According to GGA-PBEsol, a 2D form of GaInSe2 (remark: doubtful) has a hole mass (harmonic mean over directions) of 2.959 m_e.